- HfZrVTe6 (R3): HISS net spin moment 0.18 μB per atom
- Mn8Si (I4/mmm), (110) surface, 20.8 Å film: PBEsol (remark: doubtful) net spin moment 0.07 μB per atom
- CoPt (P-3m1), (10-10) surface, 4.6 Å film: HSE06 (remark: doubtful: the cells may differ in a second way, such as a distortion that only some of them made, so their differences needn't come from the stated change) net spin moment 1.25 μB per atom
- Mn₂Ga₂Sn (P3̄m1, no. 164): SOGGA net spin moment 1.01 μB per atom